Crystal	Space group	System	Theory	Result
Sc₅Rh	C2/m	-	r²SCAN	average QTAIM atomic volume of Sc 19.8 Å³; average QTAIM atomic volume of Rh 34.1 Å³
Tl₂PdF₅	P4/mmm	-	HSE06	max abs(m) in Pd atomic spheres 0.56 μ_B
KCu₃P₃O₈F₆	C2/c	-	HSE06	computed smallest direct gap 4.27 eV
Sr₂Ca₆IrAu	Fm3̄m	193Ir Mössbauer parameters	r²SCAN	Ir isomer shift relative to Ir metal 2.72 mm/s; quadrupole splitting (QS) at the Ir site 0.00 mm/s